Calculations on orthorhombic Sn3PbSe2Te2 (space group Fmm2) with r²SCAN+rVV10+SOC yield an energy of mixing from Pb2SeTe and Sn2SeTe in the Pmm2 structure of 2.142 meV/atom.